Simulation summary

* amorphous SiO2 with 4.1×10¹⁴ OH/cm², (ethylcyclopentadienyl)(pyrrolyl)ruthenium adsorbed, A = 1.45 nm², P = 10 Pa: transition-state theory on rev-vdW-DF2//r²SCAN+rVV10 (remark: not checked against measurements; one patch of a glass that a learned potential made; the slab has a lower form) log10 θ_mol,eq (fractional, non-reactive) at 250 °C -1.6
* θ-CuAl2(001) slab with one O atom substituted at the Cu site 1.0 Å below its Al-terminated surface, O shifts off the site during geometry optimization: BEEF-vdW on rescaled rev-vdW-DF2 geometries (remark: the same calculation in rev-vdW-DF2 missed its lab check on pure metals) incorporation energy of O in place of Cu (vs. gaseous H2O less H2 for O, crystalline Cu for the removed atom) -1.10 eV
* δ-AuSn [P63/mmc], relaxed using the r2SCAN functional: GGA-PBEsol product of bulk resistivity and electron mean free path for current along a, with constant mean free path 10.5 ×10⁻¹⁶ Ω m², ρλ along the c axis at constant λ 12.4 ×10⁻¹⁶ Ω m², ρλ (constant λ, from direction-averaged σ) 11.1 ×10⁻¹⁶ Ω m²
* one Mo atom on free-standing pristine monolayer 1H-MoS2: rev-vdW-DF2 on r²SCAN+rVV10 geometries (remark: the same calculation in r2SCAN+rVV10 missed its lab check; the saddle is unconfirmed) transition-state energy for penetration relative to the free atom 0.16 eV
* Rh(CF3C(O)CC(CF3)O)(CO)2(ads) → Rh(CO)2(ads) + CF3C(O)CC(CF3)O(ads) on Rh(111): r²SCAN+rVV10//rev-vdW-DF2 (remark: this method puts whole depositions too far uphill; the slab's lower magnetic state isn't used) reaction energy for separately adsorbed reactants and products 0.06 eV
* Sc-substituted rutile TiO2 (8-f.u. supercell, 2 Sc_Ti, 1 oxygen vacancy), most stable configuration found, (101)-oriented film pseudomorphic on MoO2, P1 symmetry, axes of the ideal rutile cell: DFT-LDA (remark: not checked against measurements; undoped rutile TiO2 comes out much too soft; includes local shifts around the defects) polar displacement parallel to a averaged over titanium sites 0.053 Å, average Ti polar off-centering along b 0.064 Å, polar displacement parallel to c averaged over titanium sites 0.000 Å, point-charge polarization with formal ionic charges 7.4 μC/cm2
* amorphous oxide with a metal composition of In:Ga:Zn = 5:1:6, H atom (neighbours Zn at 1.63 Å (which has 3 O), Zn at 1.76 Å (4 O); nearest O at 2.37 and 2.42 Å) at interstitial H (charge 0; as H on metal; nearest metals Zn at 1.6 Å, Zn at 1.8 Å, Zn at 2.4 Å, Zn at 3.2 Å and Zn at 3.3 Å): r²SCAN (remark: a learned potential made the glass; the structure isn't a minimum in HSE06; this form is never the stable one in HSE06) ¹H isotropic hyperfine coupling constant 308 MHz, weakest principal hyperfine coupling to the hydrogen-1 nucleus 306 MHz, intermediate-magnitude principal value of the ¹H hyperfine tensor 308 MHz, principal ¹H hyperfine coupling constant of greatest magnitude 311 MHz
* monoclinic P21/c HfO2 co-doped with Sc (6.25%) and W (3.12%) on the cation sublattice, stress-free, Hf29Sc2WO64 SQS supercell, one configuration: r²SCAN (remark: not checked against measurements) pseudocubic short-axis length 5.106 Å, intermediate pseudocubic lattice constant 5.173 Å, longest pseudocubic lattice constant 5.290 Å
* surface step CH3CN* + O* → CH2CN* + OH* on the (111) face of copper: RPBE//rev-vdW-DF2 (remark: not checked against measurements) reaction energy for separately adsorbed reactants and products 0.31 eV
* gas-phase dissociative ionization e⁻ + n-C3F7OCH3 → CH3OCFCF2CF3⁺ + F + 2 e⁻, parent molecule: heptafluoropropyl methyl ether: PBE0-D3(BJ)//ωB97X-D3(BJ) Eth (thermochemical, 0 K) 12.46 eV
* non-crystalline Al2O3 layer over a non-crystalline SiO2 underlayer, Si atom (bonded to 4 O at 1.56 to 1.79 Å; 2.8 Å from the defect's centre; 0.4 Å into the amorphous Al2O3 from the interface) at an O vacancy (charge +2; 0.6 Å into the amorphous Al2O3 from the interface) in a stack: PBEsol ΔSCF on HSE06 geometries (remark: atoms' shifts narrowly missed their lab check; one small model of the interface; the frozen core made Si's shifts 12% too large in test molecules; includes this model's interface dipole) Si 2p binding energy shift relative to the average inside the defect-free amorphous SiO2 1.25 eV, initial-state term of the Si 2p XPS chemical shift, measured from the mean peak position within the amorphous SiO2 layer of the model without the defect 1.50 eV, ΔBE(Si 2p), final-state component, w.r.t. avg. BE inside defect-free a-SiO2 -0.25 eV
* pseudomorphic Ru on Re(0001): r²SCAN+rVV10 ε = (a∥ − a0)/a0, with a0 from the film's own hcp (0001) 2.0 %
* B–O bond scission of BO* to B* + O* over the Si termination of CoSi2(111): harmonic transition-state theory on RPBE//rev-vdW-DF2 (remark: only an estimate, as no saddle converged) log10(k1/s⁻¹), forward step, T = 200 °C -10.2, log10(k1/s⁻¹), forward step, T = 300 °C -6.5, log10(k1/s⁻¹), forward step, T = 400 °C -3.9, log10 of the backward rate constant in site⁻¹ s⁻¹ at 300 °C and unit coverages 8.2
* phosphosilicate glass with one P to eight Si (modelled as Si32P4O74), reaction P=O + HF → P(F)-OH of one molecule with one P=O bond, at one 1.45 Å bond picked for a low product, with the attacked P bonded to 4 O, and the double bond's O to 1 P: r²SCAN+rVV10 (remark: not checked against measurements; the glass is a bond-switching model) energy of the molecular precursor state relative to the gas-phase molecule plus the empty glass -0.73 eV
* amorphous GaZnO_x (Ga/Zn = 1/1), Ga atom (neighbours O at 1.79, 1.85 and 1.87 Å; nearest metal Ga at 2.60 Å; 1.61 Å from the defect) with the most spin in its sphere at an O vacancy (charge +1; the missing O was bonded to 3 Ga; nearest metals Ga at 1.6 Å, Ga at 1.9 Å, Ga at 2.7 Å, Zn at 3.2 Å and Zn at 3.2 Å): LAK on r²SCAN geometries (remark: not checked against measurements; a learned potential made the glass; the isotropic part lacks core polarization; this form is never the stable one in HSE06) ⁶⁹Ga isotropic hyperfine coupling constant 966 MHz, ⁶⁹Ga hyperfine tensor principal component with the smallest absolute value 893 MHz, intermediate-magnitude principal value of the ⁶⁹Ga hyperfine tensor 897 MHz, largest-magnitude principal component of the gallium-69 hyperfine interaction 1107 MHz
* gaseous Ta(GeH3)Cl4⁻, doublet, anion of: tetrachloro(germyl)tantalum: ωB97X-D3(BJ) lowest Hirshfeld atomic spin density among the Cl atoms 0.01, highest Cl Hirshfeld spin population 0.08
* Ru(0001)-(1×1)-H with H in all fcc hollows, C atom (in C9H24NO3Si, which has no bond to the surface; bonded to 2 H and 2 C) of reacted (3-aminopropyl)triethoxysilane (turned into C9H24NO3Si (with H from the slab, with no bond to the surface)), coverage 0.63 × 10¹⁴ cm⁻²: PBEsol ΔSCF on r²SCAN+rVV10 geometries (remark: its lab check passed, but had no case like this; other products may be lower; the hole is probably overscreened in this small cell) C 1s binding energy (referenced to the Fermi level, calibrated to one measured line) 286.07 eV
* InGaZnO4 [P2/m], N-H pair (N_O–H_i), Ga and Zn ordered in rows, charge 0, Cs symmetry, local vibrational mode: the 3rd highest of 3, a bend or wag of H across its bond to N: RPBE at r²SCAN's lattice harmonic vibrational frequency 908 1/cm
* the gas-phase dissociative electron attachment e⁻ + Sr(C5Me5)2 → Sr(C5Me5) + C5Me5⁻: r²SCAN-D4//ωB97X-D3(BJ) (remark: not checked against measurements) Eth (thermochemical, 0 K) 1.97 eV
* amorphous Ta2O5 with 4.7×10¹⁴ OH/cm², reaction [C4H9O3P]H* + Ru(EtCp)2 → [C4H9O3P]Ru(EtCp)* + EtCpH (Ru(EtCp)2 = bis(ethylcyclopentadienyl)ruthenium) at a full inhibitor layer of butylphosphonic acid (bound by BuPO3H2 + OH* → PC4H10O3* + H2O; 4.7 per nm²), in-plane cell area 1.27 nm²: HSE06-D3(BJ)//r²SCAN+rVV10 (remark: not checked against measurements; from a constrained structure, not a true saddle; one patch of a glass that a learned potential made; the slab has a lower form) ΔE‡ relative to the separated reactants 5.74 eV, barrier height measured from the adsorbed state 6.42 eV
* rs-MgO (16-f.u. supercell, 4 Mg replaced with Be), single quasirandom P1 structure, (001) thin film at a biaxial misfit strain of 0%, pseudocubic lattice parameters a ≤ b: PBEsol on r²SCAN+rVV10 geometries (remark: this method missed its lab check) clamped-ion permittivity ε∞,a 3.17, b-axis optical permittivity 3.18, c-axis electronic dielectric constant 3.17
* an adlayer of SiCl on Si-terminated tetragonal WSi2(112), 1.24 nm² cell: optB88-vdW//rev-vdW-DF2 (remark: not checked against measurements; the surface itself rearranges; at best metastable in rev-vdW-DF2) adlayer formation energy per adsorbate at 9.6 nm⁻², from SiH4(g), HCl(g) and H2(g) -1.04 eV
* Si2H6(ads) → SiH3SiH2(ads) + H(ads) on TiSi2(111) (C54 phase, Si termination, Si precoverage 8.8 nm⁻²), slab cell with a surface area of 1.36 nm²: RPBE//rev-vdW-DF2 (remark: it binds differently on the clean surface) transition-state energy relative to that on the clean surface, both referenced to the gas phase 0.95 eV
* reaction Mo(acac)3(g) + 3/4 NH3(g) → Mo(s) + 3 CH3CHO(g) + 21/8 C2H4(g) + 3/4 HCN(g) + 3 CO(g), acac: acetylacetonate: ωB97M-V with measured sublimation enthalpies (remark: this method missed its lab check) change in enthalpy on reaction, ΔH, at 298 K 6.70 eV